Computed values

Task: estimate the DFT-HSE06 result for an O atom (bonded to 2 Si at 1.60 to 1.73 Å with an angle of 159°; 3.3 Å from the defect's centre; at the Si/SiO2 interface at the channel's upper face) at interstitial H (charge -1; 0.4 Å into the Si from the Si/SiO2 interface at the channel's upper face) in a stack of Si(001)/SiO$_2$/HfO$_2$ stack (remark: one small model of the interface).
Answer: q_O (IAO, ground state) -0.92 e

Task: estimate the DFT-HSE06 result for an O atom (bonded to 1 Ge at 1.76 Å and 3 Hf at 2.21 to 2.60 Å; 0.9 Å into the amorphous HfO2 from the interface) in a stack of HfO2 on Ge(001) (remark: one small model of the interface).
Answer: q_O (IAO, ground state) -0.79 e

Task: estimate the DFT-HSE06 result for an O atom (bonded to 2 Si at 1.61 to 1.62 Å with an angle of 130°; 6.7 Å into the amorphous SiO2 from the interface) in a stack of monoclinic HfO2(001) on amorphous SiO2 (remark: one small model of the interface).
Answer: q_O (IAO, ground state) -0.93 e

Task: estimate the DFT-HSE06 result for an O atom (bonded to 3 Ga at 1.92 to 2.23 Å and 1 Al at 1.94 Å; 0.1 Å from the defect's centre; 1.4 Å into the Al0.25Ga0.75N from the interface at the Ga face (0001) of Al0.25Ga0.75N) at an N vacancy (charge +3; 1.5 Å into the Al0.25Ga0.75N from the interface at the Ga face (0001) of Al0.25Ga0.75N) in a stack of Al$_2$O$_3$-covered Al$_{0.25}$Ga$_{0.75}$N(0001) (remark: one small model of the interface; the glass has partly ordered; includes a wider rearrangement of the stack; atoms move off their sites).
Answer: q_O (IAO, ground state) -0.73 e

Task: estimate the DFT-HSE06 result for an O atom (bonded to 2 Si at 1.62 Å with an angle of 163°; 3.1 Å from the defect's centre; 0.7 Å into the amorphous SiO2 from the interface) at a Si dangling bond (backed by three Si, a centre of the Pb family) (charge +1; 1.1 Å into the Si from the interface) in a stack of nitrided SiO$_2$ layer on (110)-oriented Si (remark: one small model of the interface).
Answer: q_O (IAO, ground state) -0.90 e

Q: What does DFT-HSE06 give for an O atom (bonded to 2 Si at 1.61 Å with an angle of 155°; 6.7 Å into the amorphous SiO2 from the interface) in a stack of monoclinic ZrO2(001) on amorphous SiO2 (remark: one small model of the interface)?
A: The q_O (IAO, ground state) is -0.92 e.

Q: What does DFT-HSE06 give for an O atom (bonded to 3 Al at 1.73 to 1.95 Å; 4.5 Å into the amorphous Al2O3 from the interface) in a stack of orthorhombic-phase (100) Hf$_{0.5}$Zr$_{0.5}$O$_2$ on top of a-Al$_2$O$_3$ (remark: one small model of the interface; the alloy is an ordered stand-in)?
A: The q_O (IAO, ground state) is -0.89 e.

Q: What does DFT-HSE06 give for an O atom (bonded to 2 Hf at 1.98 to 1.99 Å with an angle of 128°; 2.5 Å into the amorphous HfO2 from the interface) in a stack of HfO$_2$ on (001) silicon (remark: one small model of the interface)?
A: The q_O (IAO, ground state) is -0.78 e.

Q: What does DFT-HSE06 give for an O atom (bonded to 1 Si at 1.68 Å and 2 Al at 1.84 to 2.10 Å; 1.8 Å from the defect's centre; 1.2 Å into the amorphous Al2O3 from the interface) at an O vacancy (charge 0; 0.2 Å into the amorphous Al2O3 from the interface) in a stack of Al2O3 on Si(001) (remark: one small model of the interface; includes a wider rearrangement of the stack)?
A: The q_O (IAO, ground state) is -0.85 e.

Q: What does DFT-HSE06 give for an O atom (bonded to 1 Si at 1.62 Å and 1 In at 2.09 Å with an angle of 125°; 0.8 Å into the amorphous InGaZnO4 from the interface) in a stack of amorphous SiO2 on amorphous InGaZnO4 (remark: one small model of the interface)?
A: The q_O (IAO, ground state) is -0.89 e.

Task: estimate the DFT-HSE06 result for an O atom (bonded to 3 Al at 1.81 to 1.88 Å; 0.6 Å into the amorphous Al2O3 from the interface) in a stack of amorphous InGaZnO$_4$ capped with amorphous Al$_2$O$_3$ (remark: one small model of the interface).
Answer: q_O (IAO, ground state) -0.89 e

Task: estimate the DFT-HSE06 result for an O atom (bonded to 2 Si at 1.64 Å with an angle of 164°; 2.4 Å into the amorphous SiO2 from the Si/SiO2 interface at the channel's upper face) in a stack of Hf0.5Zr0.5O2/SiO2 on Si(001) (remark: one small model of the interface).
Answer: q_O (IAO, ground state) -0.91 e

Task: estimate the DFT-HSE06 result for an O atom (bonded to 4 Al at 1.82 to 1.94 Å; 5.8 Å into the amorphous Al2O3 from the interface) in a stack of Al$_2$O$_3$ on the Ga-terminated (001) face of GaAs (remark: one small model of the interface).
Answer: q_O (IAO, ground state) -0.86 e

Q: What does DFT-HSE06 give for an O atom (bonded to 2 Si at 1.62 to 1.64 Å with an angle of 124°; 6.2 Å into the amorphous SiO2 from the interface) in a stack of amorphous La2O3 on amorphous SiO2 (remark: one small model of the interface)?
A: The q_O (IAO, ground state) is -0.92 e.

Q: What does DFT-HSE06 give for an O atom (bonded to 2 Si at 1.64 to 1.67 Å with an angle of 122°; 4.5 Å from the defect's centre; 0.9 Å into the amorphous SiO2 from the interface at the Si face (0001) of 4H-SiC) at an O vacancy (charge 0; 3.0 Å into the amorphous SiO2 from the interface at the Si face (0001) of 4H-SiC) in a stack of nitrided SiO$_2$ layer on the basal faces of 4H-SiC (remark: one small model of the interface)?
A: The q_O (IAO, ground state) is -0.90 e.

Q: What does DFT-HSE06 give for an O atom (bonded to 2 Si at 1.60 to 1.61 Å with an angle of 131°; 4.4 Å from the defect's centre; 2.0 Å into the amorphous SiO2 from the interface) at an O vacancy (charge +2; 0.7 Å into the amorphous SiO2 from the interface) in a stack of orthorhombic-phase (100) Hf$_{0.5}$Zr$_{0.5}$O$_2$ on top of a-SiO$_2$ (remark: one small model of the interface; the alloy is an ordered stand-in; atoms move off their sites)?
A: The q_O (IAO, ground state) is -0.92 e.